Calculated properties

Rh2(difluoroterephthalate)(fumarate)(pyrazine)
functional: r²SCAN-D4
energy released on binding CF4: 24.5 kJ/mol
energy released on binding NF3: 21.9 kJ/mol
calculated density: 1.05 g/cc
pore-limiting diameter (PLD): 5.3 Å

Mg2(terephthalate)(terephthalate)(tetrazine)
functional: r²SCAN-D4
energy released on binding CF4: 21.4 kJ/mol
energy released on binding CHF3: 39.6 kJ/mol
largest cavity diameter: 9.15 Å
pore-limiting diameter (PLD): 7.1 Å